Computed values

| formula | space group | system | method | remark | formation energy [eV/atom] | lab value |
|---|---|---|---|---|---|---|
| InAl₂AsP₂ | Cm | - | PET-OMAD-S (machine-learned potential) | - | -0.41 | - |
| AlTaO₄ (aluminium tantalate) | I-4m2 | - | PBE | doubtful: it includes the strain energy of another functional's geometry | -2.81 | - |
| Zr₂TiSe₆ | P-3m1 | - | optB88-vdW | - | -1.31 | - |
| Ba₂ZrNbO₆ | P4/mmm | - | PBEsol | - | -3.20 | - |
| Al₄HfTaC₅ | R3m | - | MACE-MPA-0 (machine-learned potential) | - | -0.37 | - |
| AlMn | Pm-3m | - | MACE-MPA-0 (machine-learned potential) | not the ground state | -0.28 | AlMn (phase not stated): formation enthalpy = -43.4 kJ/mol |
| beta-molybdenum diboride | - | - | rVV10 | doubtful: it includes the strain energy of another functional's geometry | -0.38 | MoB2 (hexagonal, P6/mmm): formation enthalpy = -96.3 kJ/mol, or -0.333 eV/atom (298 K) |
| ordered HfS₁.₅Se₀.₅ | P3m1 | - | LDA | doubtful: it includes the strain energy of another functional's geometry | -1.69 | - |
| perovskite potassium cobalt trifluoride | Pm-3m | - | PBEsol | not the ground state | -2.16 | - |
| Co₂PF | R-3m | - | PBEsol | - | -0.58 | - |
| Hg₃Zn₃S₅Se | P3m1 | - | PBEsol | - | -0.45 | - |
| ErAgOS | I-4m2 | - | SevenNet-0 (machine-learned potential) | - | -1.54 | - |
| NaInF₄ | R-3m | - | PBE | - | -2.58 | - |
| Nb₂Zr₃N₅ | R-3m | - | PET-OMAD-S (machine-learned potential) | - | -1.65 | - |
| VWO₅ | Pmn2₁ | moments aligned ferromagnetically | PBEsol | - | -2.31 | - |
| Au₃Cd | Fm-3m | - | TPSS | - | -0.10 | - |
| PdNiGeSi | Pm | - | PBE | - | -0.40 | - |
| WSnS₃Te | P2₁/m | - | rVV10 | - | -0.32 | - |
| CdSn₅O₆ | Pm | - | LDA | doubtful: it includes the strain energy of another functional's geometry | -1.31 | - |
| Al2InGaO6 | P-6m2 | - | PBEsol | - | -2.06 | - |
| Mg₃P₂ (magnesium phosphide) | P-3m1 | - | vdW-DF-C09 | - | -0.66 | Mg3P2 (Ia-3): formation enthalpy = -464.6 kJ/mol, or -0.9631 eV/atom (298 K, relative to white phosphorus) |
| SnSi₅ | Imm2 | - | MACE-MPA-0 (machine-learned potential) | - | 0.07 | - |
| Pt4S3Se5 | P3m1 | P3m1 order with 38% unlike pairs | rev-vdW-DF2 | - | -0.40 | - |
| Ti₃InO₆ | R3 | - | PBEsol | - | -2.59 | - |
| K₂SnCSiO₇ | P2₁/m | - | SevenNet-0 (machine-learned potential) | - | -2.02 | - |
| NaBiTi2O6 | R3 | - | PBEsol | - | -2.50 | - |
| Ag3Au3Sn2 | R-3m | - | PBEsol | - | -0.03 | - |
| SiO₂ (silicon dioxide) | C2/c | - | LDA | - | -3.00 | SiO2 (α-quartz, P3121): formation enthalpy = -911 kJ/mol (298 K) |
| ScAg₂Cd | Fm-3m | - | PET-MAD-S 1.6 (machine-learned potential) | - | -0.25 | - |
| ordered In₁.₅Ga₀.₅O₃ | R-3 | R-3-type order, 50% pairs of dissimilar atoms | PBE+D3(BJ) | doubtful: it includes the strain energy of another functional's geometry | -1.60 | - |
| ordered Sc₀.₅In₀.₅N | P4/mmm | - | PBEsol | - | -0.92 | - |
| Li₂TaVO₆ | R3 | - | PBE | - | -2.48 | - |